Computed values

With r2SCAN ΔSCF on r2SCAN+rVV10 geometries, we obtain for a surface Co atom (bonded to 9 Co, and to 2 Si of the adsorbate; 0.1 Å above the adsorbate-free surface's top heavy atom) beside intact adsorbed Si2H6 on clean Co(0001) (at a coverage of 1.19/nm²) (remark: its lab check passed, but had no case like this; partly dissociated, with a bond stretched by over 18%; at best metastable, as a reacted form is lower; about the mean of a spin-split line) a Co 2p3/2 BE shift from the substrate signal of 0.07 eV, an initial-state contribution to the Co 2p3/2 core-level shift relative to the substrate peak of -0.08 eV and a final-state (screening) contribution to the Co 2p3/2 binding energy shift from the substrate line of 0.15 eV.